compound	space group	case	functional	result
Cu2ZnIn2Se5	Cm	using the Cu2CdIn2Se5 cell parameters	SCAN0	calculated smallest valence-to-conduction band gap at the same k-point 1.391 eV
Li3PSe4 (lithium tetraselenophosphate)	P-43m	-	HSE06 hybrid DFT	calculated smallest valence-to-conduction band gap at the same k-point 3.259 eV; direction-averaged hole mass mh (harmonic mean) 1.658 m_e; G_VRH 5.23 GPa; Young's modulus E in the Hill approximation 13.33 GPa; C11 23.08 GPa; C12 3.21 GPa